- Li$_2$PdP$_2$O$_7$ (Imma): r2SCAN conduction-band effective mass 4.70 mₑ
- Fe$_{10}$O$_{11}$F$_9$ (P1): r²SCAN+U E_above_hull 38 meV atom⁻¹, ρ 4.60 g/cm3
- KPu$_2$Cl$_7$ (Cmmm): r²SCAN+rVV10 electron effective mass m$_e$* along the b direction 4.1 mₑ, electron effective mass along a 10 mₑ
- Ba2Pd2Ge (Fdd2): r2SCAN average Bader volume of Ba 27.3 Å3, average Bader volume of Pd 25.1 Å3, average Bader volume of Ge 26.4 Å3
- Ca$_4$MgZnGa$_2$ (R$\bar{3}$m): r2SCAN unsigned quadrupole coupling constant (QCC) of Zn 2.61 MHz, highest-frequency Zn NQR line 0.784 MHz, EFG V$_{zz}$ (Ga) 0.46 ×10²¹ V/m², electric field gradient asymmetry η at the gallium nucleus 0.00, unsigned quadrupole coupling constant (QCC) of Ga 1.89 MHz, highest-frequency Ga NQR line 0.946 MHz
- SrPdCu (P$\bar{6}$m2): r2SCAN Pd–Cu nearest-neighbor distance 2.49 Å, Sr–Pd nearest-neighbor distance 3.26 Å
- PbNbF$_6$ (C2/m): HSE06 maximum magnitude of the atomic-sphere moment μ(Nb) 0.49 μB
- CsLiNpS$_3$ (Cmcm): r²SCAN+rVV10 conduction-band density-of-states effective mass 8.1 mₑ, 300 K effective density of conduction-band states N$_C$ 5.8e+20 cm^-3, ΔE to next CB (same spin) 0.00 eV, effective hole mass 3.4 mₑ, valence-band density-of-states effective mass 4.6 mₑ, 300 K effective density of valence-band states N$_V$ 2.5e+20 cm^-3
- Bi$_2$Te$_2$Se (P2$_1$/m): r²SCAN+rVV10 average Bader volume of Bi 26.9 Å3, average Bader volume of Te 39.0 Å3, average Bader volume of Se 33.3 Å3
- TaNbIrPd (Pmmm): r2SCAN DOS at the Fermi level 0.71 per eV per atom
- ScGaAl$_2$S$_6$ (C2/c): r2SCAN barycentre of the filled part of the S 3p band referenced to the valence band edge E$_v$ -2.54 eV
- Co$_3$Si$_4$ (C2/m): r2SCAN (remark: metallic, and in good metals electrons carry most of the heat) Pugh ratio (K/G) 2.23, longitudinal acoustic velocity 7.05 km s⁻¹, transverse sound velocity 3.74 km s⁻¹, mean acoustic wave velocity 4.18 km s⁻¹, Debye temperature θ$_D$ 538 K, minimum lattice thermal conductivity 1.5 W/m-K
- PtAu$_2$Zn$_6$ (Fmmm): r2SCAN CIE L* 85, CIELAB red-green coordinate a* 1, b* value 13, CIELAB chroma C* 13
- Zr$_3$Nb (Cmcm): r2SCAN real part of the dielectric constant at a wavelength of 633 nm -6.2, imaginary part of the dielectric constant at a wavelength of 633 nm 26
- BaLaCu$_2$As$_2$ (P$\bar{3}$m1): r2SCAN G-modulus 45.1 GPa, Young's modulus 112 GPa, Poisson's ratio 0.24, ρ 6.59 g/cm3, bulk modulus B 72.4 GPa, universal anisotropic index 0.09
- Ca$_2$Pd$_2$Al (Immm): r2SCAN elastic constant C$_{11}$ 128 GPa, elastic constant C$_{12}$ 55.1 GPa, elastic constant C$_{13}$ 48.8 GPa, elastic constant C$_{22}$ 128 GPa, elastic constant C$_{23}$ 29.3 GPa, elastic constant C$_{33}$ 91.6 GPa